Computed values

Formula; Space group; Theory; Result
Ba2 Cr1 H7; C2/c, no. 15; DFT (r2SCAN); "Ba 5p orbital occupancy per atom 6.0; normalized first moment of the occupied Ba 5p projected density of states about the VBM -11.45 eV; Cr 3d orbital occupancy per atom 4.9; normalized first moment of the occupied Cr 3d projected density of states about the VBM -0.81 eV; H 1s orbital occupancy per atom 1.5; normalized first moment of the occupied H 1s projected density of states about the VBM -1.56 eV"
Ga1 La5 Ru2; I4/mcm, no. 140; DFT (r2SCAN); "Ga 4s orbital occupancy per atom 1.2; mean energy of the filled gallium 4s states measured from the Fermi level -5.82 eV; Ga 4p orbital occupancy per atom 2.3; mean energy of the filled gallium 4p states measured from the Fermi level -1.14 eV"
Al3 F12 K2 Rb1; R-3m, no. 166; DFT (r2SCAN); "Rb 4p orbital occupancy per atom 5.9; normalized first moment of the occupied Rb 4p projected density of states about the VBM -6.17 eV; K 3p orbital occupancy per atom 6.0; normalized first moment of the occupied K 3p projected density of states about the VBM -9.70 eV; Al 3p orbital occupancy per atom 0.5; normalized first moment of the occupied Al 3p projected density of states about the VBM -3.50 eV"
Ca8In2Bi; C2/m; DFT (r2SCAN); "In 5s orbital occupancy per atom 1.6; mean energy of the filled indium 5s states measured from the Fermi level -5.54 eV; In 5p orbital occupancy per atom 3.9; mean energy of the filled indium 5p states measured from the Fermi level -1.41 eV; Bi 6s orbital occupancy per atom 1.9; mean energy of the filled bismuth 6s states measured from the Fermi level -11.28 eV"